Crystal & System & Functional & Remark & H$_{rel}$ (298 K, separated reactants as zero) [kJ/mol] \\
\hline
reactant complex of the gas-phase reaction Ru(dmbd)(CO)2 + Si(CH3)(OSiH3)3 → Ru(Si(OSiH3)3)(dmbd)(CH3)(CO)2 & singlet; second reactant: a molecular model of a methyl; surface modeled: a low-k organosilicate; dmbd: 2,3-dimethylbutadiene & PBE0-D3(BJ)//ωB97X-D3(BJ) & not checked against measurements & -129.9 \\